Calculated properties

Within vdW-DF2, EtSH adsorbed on bare RuO2(110) (coverage 0.85 per nm², intact) (remark: at best metastable, as a reacted form is lower in r2SCAN+rVV10) is found to have a minimum S-Ru distance between adsorbate S and surface Ru of 2.52 Å. Within LDA, Co at the Σ11 (113)[1-10] symmetric tilt grain boundary in fcc Rh (occupying Rh lattice sites, 2.78 solutes per nm²) is found to have a moment on the Co solute atom of 1.51 μ_B. Within transition-state theory on optB88-vdW//r2SCAN+rVV10, the reaction O-H* + Ru(tmm)(CO)3 → O-Ru(CO)3(tmm·H)* (Ru(tmm)(CO)3 = tricarbonyl(trimethylenemethane)ruthenium) at a full inhibitor layer of methanesulfonic acid (bound by MeSO3H + OH* → CH3SO3* + H2O; 0.7 per nm²) on methylated amorphous SiO₂ as a model for SiOCH, with 2.8 Si–CH₃ nm⁻² and 1.4 OH nm⁻² (A = 1.45 nm², P = 10 Pa) (remark: not checked against measurements; one patch of a glass that a learned potential made; the product can fall back, so it assumes a further step that takes 1 s; the slab may have a lower form; with estimated vibrations) is found to have a log10(net TOF / s⁻¹) at 150 °C, without competing reactions of -24.1, a log10(net TOF / s⁻¹) at 250 °C, without competing reactions of -22.1 and a log10(net TOF / s⁻¹) at 350 °C, without competing reactions of -20.8. a vacancy of S in free-standing monolayer WSSe (Janus 2H) was studied in r2SCAN+rVV10, where its q at E_F = E_VBM + E_g/2 equals 0.00 e. the gas-phase reaction Ir(C5Me5)(chd) → Ir(chd) + C5Me5 (chd: 1,3-cyclohexadiene) was studied in PBE0-D3(BJ) (remark: not checked against measurements), where its BDE_298 equals 514.6 kJ/mol and its entropy of reaction at 298 K and 1 bar equals 241 J/(mol K). Within HSE06 on r2SCAN geometries, an O atom (bonded to 1 In, 1 Ga and 1 Zn; 3.68 Å from the defect) at an O vacancy holding two H (charge +2; as one H on metal and a hydroxyl; the missing O was bonded to 2 Ga and 1 Zn; nearest metals Ga at 1.9 Å, Ga at 1.9 Å, Zn at 2.6 Å, In at 3.6 Å and Ga at 3.8 Å) in a-InGaZnO₄ (low density, 5.24 g/cc) (remark: such values missed their lab check; a learned potential made the glass) is found to have an electric quadrupole coupling constant C_Q of the O-17 nucleus of 6.68 MHz. Within LDA, orthorhombic antipolar ZrO₂ (space group No. 61, Pbca) containing magnesium on 3.12% of its cation sites and charge-balancing oxygen vacancies on 1.56% of its O sites (epitaxially strained to the (001) plane of the polar phase at -2% biaxial strain, in its own lowest-energy orientation, single Zr₃₁MgO₆₃ SQS) (remark: not checked against measurements) is found to have an energy above the polar Pca2_1 film of -41.4 meV per formula unit. wurtzite GaN alloyed with Sc at 25% of the cation sites ((0001) film, biaxial strain ε = -1%, one Ga₃₆Sc₁₂N₄₈ quasirandom cell, lowest-lying unconstrained +P to −P path found, 48 f.u.) was studied in r2SCAN+rVV10 (remark: not checked against measurements), where its transition-state energy for polarization switching, relative to the initial polar state equals 101.8 meV per formula unit.